First-principles data

monoclinic HfO2 (space group P21/c), C on O's site next to S on O's site, charge -1, spin 1/2, on the O site with 4 Hf at a mean 2.20 Å and the O site with 3 Hf at a mean 2.08 Å, about C1 symmetry, nucleus: Hf with 6 O at 2.10 to 2.23 Å, 1 C at 2.20 Å and 1 S at 3.02 Å, 2.2 Å from the atom with the most spin by DD-PBE0 on HSE06 geometries (remark: this charge is never the stable one; the isotropic part lacks core polarization) -> Hf-177 isotropic HFCC -7.26 MHz, ¹⁷⁷Hf dipolar HFC A_dip (A∥ = A_iso + 2A_dip) 0.95 MHz